Calculated properties

We ran HSE06 hybrid DFT on a (0001)-oriented surface of molybdenum ditelluride (P6_3mc, No. 186) (Te termination above Mo, Te and Te, from the bulk band edges) and found that its ionization potential is 5.23 eV. Experimentally, MoTe2 (P63/mmc) has an ionisation energy of 4.9 eV ((0001) face, photoemission).
When H(i) in Rb2Sb2Se3S (P1, No. 1) is calculated with r2SCAN+rVV10 with HSE06 band edges, the transition level above valence band (+1/-1) is 1.20 eV and the transition level below conduction band (+1/-1) is 0.95 eV.
When a (110)-oriented surface of Fe3Al8 (C2/c, No. 15) (Al termination above FeAl) is calculated with r2SCAN meta-GGA, the surface energy is 1.81 J/m².
When a random solid solution of CuB0.5Fe0.5S2 (I-42d, No. 122) is calculated with r2SCAN meta-GGA, the mean nearest neighbour distances (B–S) is 1.97 Å and the mean nearest neighbour distances (Fe–S) is 2.24 Å.
We ran r2SCAN meta-GGA on the (10-11) surface of SnTaS2 (P63/mmc) (ending in half a plane of S over Sn) and found that its work function is 4.73 eV.
When a (10-1)-oriented surface of Sr3Si4P6 (P2_1/m, No. 11) (SrSi termination above 2 P, from the bulk band edges) is calculated with HSE06 hybrid DFT, the electron affinity is 2.05 eV.
We ran r2SCAN+rVV10 on a (321)-oriented surface of TlSe-type In0.5Ga0.5Se (Se termination above InGa) and found that its outer atoms move out from slab middle (Se) is 0.00 Å.
When a (132)-oriented surface of Cu2SnO3 (Imm2, No. 44) (SnO (out of SnO2) termination above CuO and, on the other side, O (out of SnO2) termination above Cu) is calculated with r2SCAN meta-GGA, the mean surface energy is 0.33 J/m² and the mean tensile surface stress averaged over directions is 0.7 N/m.
When a (0001)-oriented surface of Zr2NiAs2 (P6_3/mmc, No. 194) (NiAs termination above Zr) is calculated with r2SCAN meta-GGA, the work function is 5.53 eV.
We ran HSE06 hybrid DFT on a (001)-oriented surface of SrTaF7 (P2_1/m, No. 11) (half a layer of F termination above half a layer of F and TaF2, from the bulk band edges) and found that its ionization potential is 11.38 eV.
When a (011)-oriented surface of LaB2O4Cl (P-1, No. 2) (O termination above BO, from the bulk band edges) is calculated with r2SCAN meta-GGA, the ionization potential is 7.42 eV.
We ran r2SCAN+rVV10 on Cr2AsTe6 (P-31m, No. 162) and found that its layer net moment is 4.82 μB per formula unit, its layer thickness between outermost nuclei is 3.28 Å, its layer strain when freed is -6.2 %, its layer spacing in the crystal is 5.57 Å and its shortest contact between layers is 3.34 Å.